DFT results

monoclinic MoSe4Ta in Pm / optB86b-vdW / computed band gap 0.0 eV
orthorhombic Ge2SbZr5 in Fmmm, neutral native Zr interstitial (Zr_i), 32-atom cell / PBEsol / density of states within about 0.4 eV of the Fermi level 0.737 states/eV per atom
Ru2ZnO6 in P42/mnm / PBEsol / lowest optical phonon at the zone centre (negative if imaginary) 113.2 cm⁻¹
monoclinic Co3Ru2 in C2/m, (100) facet, 3.6 Å film / HSE06 / net moment 2.2 μB per atom
Ba2OsH6 in Fm-3m, (111) surface, 4.6 Å film / GLLB-SC / computed band gap 4.4 eV
monoclinic Al3In4Sb7 in Cm, Se atom occupying a Sb lattice site (Se_Sb) (site 7 of 7), 1 in 21 / HSE06 / computed gap between filled and empty levels 0.000 eV
hexagonal AsBiK6 in P-6m2, (11-20) facet, 14.9 Å film / PBEsol / surface energy 0.3 J/m²
Zr4PtCu in P4/mmm, Al substituting for Pt, 1 in 4 / r2SCAN+rVV10 / density of states within about 0.4 eV of the Fermi level 0.706 states/eV per atom
monoclinic Ba6In2O in P21/c, neutral O vacancy (V_O), 36-atom cell / r2SCAN / density of states within about 0.4 eV of the Fermi level 0.961 states/eV per atom
GaMgPd, slab cut parallel to the (10-10) plane, about 8 Å thick (on the ordered crystal's own axes), with Al for the outermost Ga / HISS / computed band gap 0.0 eV
trigonal Hg2Se3Zn in P3m1, Cl atom occupying a Se lattice site (Cl_Se) (next to 4 Hg), 1 in 12 / r2SCAN+D3(BJ)-ATM / computed gap between filled and empty levels 0.000 eV
tetragonal CHfNTi in P4/mmm, (110) facet, 6.6 Å film / PBEsol / density of states within about 0.2 eV of the Fermi level 0.303 states/eV per atom
tetragonal FeScSi in P4/nmm, (100) facet, 7.8 Å film / HSE12s (remark: doubtful) / work function 3.8 eV
monoclinic B2CuO5Ra in C2, neutral native Cu interstitial (Cu_i), 27-atom cell / HSE06 (remark: doubtful) / computed widest gap near the Fermi level 1.900 eV / net spin moment of the cell 2 μB
monoclinic Li2Rb2Te4Zr in C2, neutral Te vacancy (V_Te), 36-atom cell / LDA / computed widest gap near the Fermi level 1.118 eV / computed gap between filled and empty levels 0.629 eV
tetragonal RuSn3Sr in I4mm, Ga atom occupying a Sn lattice site (Ga_Sn) (6-fold site), 1 in 15 / HSE06 (remark: doubtful: the cells may differ in a second way, such as a distortion that only some of them made, so their differences needn't come from the stated change) / density of states within about 0.4 eV of the Fermi level 0.449 states/eV per atom
tetragonal Al5W2 in P4/mbm, (100) facet, 13.7 Å film / HSE06 / work function 4.7 eV
monoclinic AlAs3BGa in Cm, (010) facet, 7.5 Å film / PBEsol / computed band gap 0.6 eV
hexagonal Ga6Ti in P63/mmc, Nb atom occupying a Ti lattice site (Nb_Ti), 1 in 6 / HSE06 / substitution energy 0.4 eV
EuCoGe3 in I4mm / r2SCAN / net moment 1.3 μB per atom
Ba2CaSnTe4 in P2/m, neutral Ca vacancy, 32-atom cell, from the pure elements / SevenNet-0 (machine-learned potential) / defect formation energy 3.5 eV
rhombohedral Al2B5N7 in R3m, C atom occupying a N lattice site (C_N) (site 4 of 7), 14.3% C / r2SCAN / lattice constant a 2.726 Å / lattice constant c 47.69 Å / mean distance from the doped site to its 3 nearest neighbours 1.710 Å / change in volume per atom 2.109 %
orthorhombic CdKSnTe4Tl in I222, (001) facet, 12.7 Å film / HSEsol / ionization potential 5.9 eV
CsHBr2 in I4/mcm / WC / bulk modulus 12 GPa